ScYO$_3$ in P6$_3$/mmc, P = 6 GPa
functional: PBE
unit-cell edge length a: 3.565 Å
cell parameter along the c axis: 12.47 Å
mass per unit volume: 4.400 g/cm3
average distance from each atom to its closest neighbor: 2.163 Å
minimum first-shell distance around O: 2.058 Å
first-shell O bond distance (max.): 2.242 Å
experiment: ScYO3 (perovskite, Pnma) at ambient pressure: density 4.931 g/cm³ (from unit-cell volume)

KLaTiO$_4$ in P4/nmm
functional: PBEsol
ΔE$_f$: -3.11 eV per atom

Au$_2$P$_3$ in C2/m, uniaxially strained by -1.6% along [010]
functional: PBEsol
strain energy: 1.655 meV/atom
σ (uniaxial, tension positive): -1.732 GPa

GaSb, uniaxially strained by +3% along [001]
functional: PBE+D3(BJ)
atomic volume: 29.7 Å^3/atom